Task: estimate the HSE06 (partly with r2SCAN force constants) + T-matrix result for Cl incorporated on the As sublattice in GaAs (charge +2) (remark: not checked against measurements; the defect's scattering is probably a little low; a weak resonance can come from the cell's size; rough, as a distortion around the defect is nearly unstable).
Answer: phonon frequency at the scattering resonance 1.4 THz

Q: What does r2SCAN+rVV10 give for adsorbed XeF₂ on a fluorinated wz-ZnO (101̄0) surface carrying 11.9 F atoms per nm² (coverage 0.75 per nm², intact) (remark: the surface is metastable, as it has a lower form; at best metastable, as a reacted form is lower in r2SCAN+rVV10)?
A: The minimum F-Zn distance between adsorbate F and surface Zn is 2.17 Å and the largest Xe-F bond length change, adsorbed minus free molecule is 0.098 Å.

Q: What does PBE0-D3(BJ)//ωB97X-D3(BJ) give for the gas-phase dissociative ionization e⁻ + GeCpMe3 → GeMe3 + Cp⁺ + 2 e⁻ (remark: not checked against measurements)?
A: The thermochemical threshold at 0 K is 10.94 eV.

Q: What does optB88-vdW//rev-vdW-DF2 give for CCHCHCHC(a) → CHCHCHC(a) + C(a) on Rh(111) precovered with 6.0 × 10¹⁴ O atoms/cm² (1.01 nm² cell) (remark: not checked against measurements)?
A: The ΔE_rxn (species adsorbed separately) is 1.05 eV.